DFT results

Zr2CoNi(010) surface [#11], 8.0 Å thin film by PBEsol+DMFT => computed band gap 0.00 eV
WMo4Se10 [Cm] by HSE06+D3(BJ) => computed band gap 1.40 eV [lab value: Mo0.8W0.2Se2 (alloy, P63/mmc): smallest direct gap = 1.55 eV (single crystal, 300 K, A exciton transition energy, exciton binding not added, piezoreflectance)]
Pb5SnS6 [#10] by hybrid DFT (HSE06) => computed band gap 0.48 eV
La4PdNi [P4/mcc], (101) surface, 9.5 Å film by WC => computed band gap 0.00 eV
gallium monoxide(110) surface [#44], 5.8 Å thin film by hybrid DFT (HSE06) => computed band gap 0.00 eV
Sr2Hg4In2BiSb [#8] by r²SCAN+rVV10 => computed band gap 0.00 eV
RbKNaSb(110) surface [#216], 11.5 Å thin film by hybrid DFT (HSE06) => computed band gap 0.80 eV
La2PdAl2 [#12] by rev-vdW-DF2 => computed band gap 0.00 eV
ordered Mg0.5Zn0.5Se(100) surface [#31], 8.2 Å thin film by r²SCAN+D3(BJ) => computed band gap 2.90 eV
ordered Mg0.5Zn0.5SiO3 [#15] by hybrid DFT (HSE06) => computed band gap 6.00 eV
SrO3(100) surface [#41], 17.6 Å thin film by hybrid DFT (HSE06) => computed band gap 4.35 eV
ordered PbTi0.5Zr0.5O3 [#25] by hybrid DFT (HSE06) => computed band gap 3.42 eV
Ni7Al(100) surface [#139], 8.7 Å thin film by GAM => computed band gap 0.00 eV
Sc2ZrCoCu2Al3(010) surface [#38], 22.6 Å thin film by HISS => computed band gap 0.00 eV
Cu2HgSiSeTe3(010) surface [#8], 4.3 Å thin film by hybrid DFT (HSE06) (remark: doubtful: the cells may differ in a second way, such as a distortion that only some of them made, so their differences needn't come from the stated change) => computed band gap 1.77 eV
Mo6Ag [Fmmm], (010) surface, 10.9 Å film by DFT (r2SCAN) => computed band gap 0.00 eV
FeCo3Ga2(101) surface [#123], 8.1 Å thin film by HISS => computed band gap 0.00 eV
KCuTe(11-20) surface [#187], 15.4 Å thin film by HISS => computed band gap 2.23 eV
HfSSe [#12] by HISS => computed band gap 1.73 eV
Ag3Sn, slab model of the (0001) surface, around 7 angstroms thick, outermost tin swapped out for indium by DFT (LDA) => computed band gap 0.00 eV
ordered Sr0.5Ca0.5AuIn [#12] by DFT-PBEsol => computed band gap 0.00 eV
FePt4(110) surface [#87], 4.3 Å thin film by HISS => computed band gap 0.00 eV
ordered Sr0.5Ca0.5Si0.5Ge0.5N [#6] by DFT-PBEsol => computed band gap 0.00 eV
ordered Ba0.5Sr0.5RhCoSn2 [#74] by hybrid DFT (HSE06) => computed band gap 0.00 eV